Calculated properties

Formula & Theory & First reactant's reacting Pt–F bond length [angstrom] & MBO of the reacting Pt–F bond in reactant 1 & Pt Hirshfeld charge (first reactant) [e] & H–S interatomic distance for the bond undergoing reaction in the second reactant [angstrom] & H–S Mayer bond order in the second reactant (reacting bond) \\
\hline
gas-phase conversion of PtF6 to Pt(CH3S)F5 via protonolysis by CH3SH with release of HF & ωB97X-D3(BJ) & 1.82 & 0.93 & 1.05 & 1.34 & 0.98 \\